Within MACE-MPA-0 (machine-learned potential), MoN2Nb (P-6m2, #187) is found to have a heat of formation of -0.72 eV atom⁻¹.